Crystal & System & Theory & Remark & Dissociation energy D_0 [eV] \\
\hline
gas-phase dissociation SnMe2Br2⁺ → SnMeBr2 + CH3⁺ & - & ωB97M-V//ωB97X-D3(BJ) & not checked against measurements & 3.19 \\
gas-phase dissociation Mg(NH2)(OiPr)⁻ → Mg(OiPr)⁻ + NH2 & - & ωB97M-V//ωB97X-D3(BJ) & not checked against measurements & 2.53 \\
gas-phase dissociation RhMeCl⁺ → RhMe⁺ + Cl & - & ωB97M-V//ωB97X-D3(BJ) & not checked against measurements & 2.24 \\
gas-phase dissociation GaH2(OEt)⁻ → GaH2 + OEt⁻ & - & ωB97M-V//ωB97X-D3(BJ) & not checked against measurements & 2.63 \\
gas-phase dissociation 2-C4F6⁻ → CF3CC⁻ + CF3 & parent molecule: hexafluoro-2-butyne & ωB97M-V//ωB97X-D3(BJ) & not checked against measurements & 2.23 \\
the gas-phase dissociation ZnMe(GeH3)⁺ → ZnMe + GeH3⁺ & - & ωB97M-V//ωB97X-D3(BJ) & not checked against measurements & 2.21 \\
gas-phase dissociation Pd(OAc)⁻ (rearranged) → Pd⁻ + OAc & - & ωB97M-V//ωB97X-D3(BJ) & not checked against measurements & 3.95 \\
gas-phase dissociation i-C3F7OCH3⁻ (in loosely held pieces) → CF3CF(O)CF3⁻ + CH3 & parent molecule: heptafluoroisopropyl methyl ether & ωB97M-V//ωB97X-D3(BJ) & not checked against measurements & 0.11 \\
gas-phase dissociation VO(OiPr)⁺ → VO⁺ + OiPr & - & ωB97M-V//ωB97X-D3(BJ) & not checked against measurements; unsure, as CCSD(T) disagrees & 3.66 \\
the gas-phase dissociation Mo(CO)2(PF3)⁻ → Mo(CO)2 + PF3⁻ & - & ωB97M-V//ωB97X-D3(BJ) & not checked against measurements; a ground state's spin is unsure & 3.95 \\
gas-phase unimolecular decomposition of the POBr$_3$ cation to PBr$_3$ + O⁺ & - & ωB97M-V//ωB97X-D3(BJ) & not checked against measurements & 8.26 \\
gas-phase dissociation Si(vinyl)F⁻ → Si(vinyl)⁻ + F & - & ωB97M-V//ωB97X-D3(BJ) & not checked against measurements & 6.00 \\
gas-phase dissociation SeHEt⁻ (in loosely held pieces) → SeH + C2H5⁻ & - & ωB97M-V//ωB97X-D3(BJ) & not checked against measurements; the ion is at best metastable & 2.48 \\
gas-phase unimolecular decomposition of the MoF$_2$Cl$_2$ cation to MoFCl$_2$ + F⁺ & - & ωB97M-V//ωB97X-D3(BJ) & not checked against measurements & 12.79 \\
gas-phase dissociation GeF4(SMe2)⁺ (in loosely held pieces) → GeF4 + Me2S⁺ & - & ωB97M-V//ωB97X-D3(BJ) & not checked against measurements & 0.19 \\
gas-phase dissociation InBr3(NCMe)⁺ → InBr3⁺ + MeCN & NCMe: acetonitrile & ωB97M-V//ωB97X-D3(BJ) & not checked against measurements & 1.90 \\